Simulation summary

At the PET-MAD-S 1.6 (machine-learned potential) level, Rb2KNa3F6 [#5] (remark: doubtful: the cell and its end members may not have kept one structure) shows an energy of mixing from RbNa2F3 and RbK2F3 in the Immm structure of 18.54 meV/atom.